formula, symmetry, functional, magnetic anisotropy constant [MJ/m³], magnetic anisotropy energy [meV per magnetic atom], magnetic anisotropy field [T], magnetic hardness parameter, bound on the energy product [kJ/m³], spin magnetisation [T]
Fe15GaGe4, P4/mmm, r2SCAN + spin-orbit coupling, 0.090, 0.0092, 0.12, 0.18, 168, 1.83